DFT results

Pm-3m TbZn(100) on Fm-3m KF(100) / r²SCAN+rVV10 (remark: this method failed a lab check: work of separation) / interface separation energy: 0.423 J/m²
Fm-3m Ir(110) on F-43m BeS(110) / r²SCAN+rVV10 (remark: this method failed a lab check: work of separation) / interface separation energy: 2.08 J/m²
α-Pt₂Si(100)/monoclinic HfO₂(111) stack / r²SCAN+rVV10 (remark: this method failed a lab check: work of separation) / interface separation energy: 1.46 J/m²
cubic FeCo(110)/antifluorite Na₂Te(110) stack / r²SCAN+rVV10 (remark: this method failed a lab check: work of separation) / interface separation energy: 1.12 J/m²
trigonal MgCl₂(0001)/orthorhombic SiS₂(100) stack / r²SCAN+rVV10 / interface separation energy: 0.0980 J/m² / shortest nearest-neighbour distance across the interface: 3.54 Å / interface dipole potential: 0.0494 eV
fcc Cu(111)/antifluorite K₂Te(111) stack / r²SCAN+rVV10 (remark: this method failed a lab check: work of separation) / interface separation energy: 0.547 J/m²
Mn5Si3-type Y₅Si₃(0001)/bcc V(111) stack / r²SCAN+rVV10 / interface separation energy: 3.19 J/m² / shortest nearest-neighbour distance across the interface: 2.48 Å / contact potential difference (CPD): -0.226 eV
tetragonal ZrO₂(001)/orthorhombic GeAsSe(001) stack / r²SCAN+rVV10 / interface separation energy: 0.472 J/m² / shortest nearest-neighbour distance across the interface: 3.00 Å / interface dipole potential: 0.840 eV
Fm-3m BaTe(100) on Fd-3m MgIn2S4(100) / r²SCAN+rVV10 / interface separation energy: 0.374 J/m² / shortest nearest-neighbour distance across the interface: 2.90 Å / interface dipole potential: -1.22 eV
P21/m HfTe3(001) on P4/nmm BiOCl(001) / r²SCAN+rVV10 (remark: this method failed a lab check: work of separation) / interface separation energy: 0.302 J/m²
cubic TaC(100)/CrB-type TaB(010) stack / r²SCAN+rVV10 / interface separation energy: 6.38 J/m² / shortest nearest-neighbour distance across the interface: 2.10 Å / contact potential difference (CPD): -0.690 eV
cubic NaF(100)/tetragonal Na₂HgO₂(110) stack / r²SCAN+rVV10 / interface separation energy: 0.693 J/m² / shortest nearest-neighbour distance across the interface: 2.37 Å / interface dipole potential: -0.440 eV
cubic SrTiO₃(110)/tetragonal Ga₂AsP(100) [zincblende (110)] stack / r²SCAN+rVV10 / interface separation energy: 1.27 J/m² / shortest nearest-neighbour distance across the interface: 1.97 Å / interface dipole potential: -1.48 eV
trigonal SnSe₂(0001)/hexagonal WSe₂(0001) stack / r²SCAN+rVV10 / interface separation energy: 0.276 J/m² / shortest nearest-neighbour distance across the interface: 3.63 Å / interface dipole potential: 0.297 eV
rock-salt MgO(100)/orthorhombic BaMgF₄(010) stack, fit 2 / r²SCAN+rVV10 / interface separation energy: 0.403 J/m² / shortest nearest-neighbour distance across the interface: 2.19 Å / interface dipole potential: 0.169 eV
hexagonal BN(0001)/trigonal SrMg₂Bi₂(0001) stack, fit 2 / r²SCAN+rVV10 / interface separation energy: 0.358 J/m² / shortest nearest-neighbour distance across the interface: 2.74 Å / interface dipole potential: -1.11 eV